First-principles data

| compound | space group | theory | result |
|---|---|---|---|
| rhombohedral Ba2SbBr | R-3m, no. 166 | r2SCAN's bands fitted to HSE06's (with spin-orbit coupling) | E_g of the adopted band structure in HSE06 with spin-orbit interaction 1.28 eV |
| orthorhombic In2CuCa | Cmcm, no. 63 | r2SCAN | bulk modulus 58 GPa |